## Mg7Au [Fm-3m], neutral N interstitial, 64-atom cell, Au-rich
r²SCAN+D3(BJ)-ATM results
remark: doubtful: the cell's symmetry or starting geometry may have kept it from a lower structure
formation energy: -1.30 eV

## Ge2Si [No. 20], Ge_i⁰ center, Ge-rich environment, 24 atoms per supercell
DFT-PBEsol results
formation energy: 2.13 eV

## Sc2Rh5ZnB2 [P4/mbm], neutral B-on-Zn antisite, 40-atom cell, from the pure elements
r²SCAN+SOC results
remark: doubtful: it includes the strain energy of another functional's geometry
formation energy: 1.35 eV

## TiNb3 [No. 225], V_Nb⁰ center (next to 4 Nb and 4 Ti), Ti-rich environment, 32 atoms per supercell
hybrid DFT (HSE06) results
remark: doubtful: it includes the strain energy of another functional's geometry
formation energy: 2.12 eV

## TaPtTe5 [No. 11], V_Te⁰ center (2-fold site), 28-atom supercell, elemental reference states
BEEF-vdW results
remark: doubtful: it includes the strain energy of another functional's geometry
formation energy: 1.51 eV

## LiInPb2O6 [No. 146], V_Pb⁰ center (site 2 of 2), 30-atom supercell, elemental reference states
SevenNet-l3i5+D3(BJ) (machine-learned potential) results
formation energy: 8.56 eV

## Ti3Pt2NiSi3 [No. 44], V_Si⁰ center (next to 2 Ni, 2 Pt and 6 Ti), 36-atom supercell, elemental reference states
r²SCAN+rVV10 results
formation energy: 4.76 eV

## ordered In0.75Al0.25P0.5As0.5 [No. 156], V_As⁰ center (next to 4 In), 32-atom supercell, elemental reference states
DFT-PBEsol results
remark: doubtful
formation energy: 2.08 eV

## Ti2Ru3Ga [No. 164], Ti_Ru⁰ center (next to 1 Ga, 6 Ru and 7 Ti), 36-atom supercell, elemental reference states
r²SCAN+SOC results
remark: doubtful: it includes the strain energy of another functional's geometry
formation energy: 1.12 eV

## MgIn2Se4 (magnesium indium selenide) [No. 111], In_Mg⁰ center, 28-atom supercell, elemental reference states
DFT-PBEsol results
formation energy: 2.00 eV

## CuSnBi [No. 216], Bi_Sn⁰ center, 24-atom supercell, elemental reference states
r²SCAN+rVV10 results
formation energy: 0.22 eV

## ordered Ba0.8Ca0.2F2 [No. 87], Ca_Ba⁰ center, 30-atom supercell, elemental reference states
SevenNet-l3i5 (machine-learned potential) results
formation energy: 0.30 eV

## ZrTi2Sn2S10 [No. 156], V_S⁰ center (site 7 of 10), 45-atom supercell, elemental reference states
HSE06+D3(BJ) results
remark: doubtful: it includes the strain energy of another functional's geometry
formation energy: 2.20 eV

## Fe3Co4 [No. 139], C_i⁰ center, Fe-rich environment, 35 atoms per supercell
MS-B86bl results
remark: doubtful: it includes the strain energy of another functional's geometry
formation energy: 1.96 eV

## LaRuIn5 [No. 123], In_Ru⁰ center, 28-atom supercell, elemental reference states
hybrid DFT (HSE06) results
remark: doubtful: it includes the strain energy of another functional's geometry
formation energy: 1.15 eV

## Eu2H3Br [No. 164], He_i⁰ center, 24-atom supercell, elemental reference states
DFT-PBEsol results
formation energy: 1.13 eV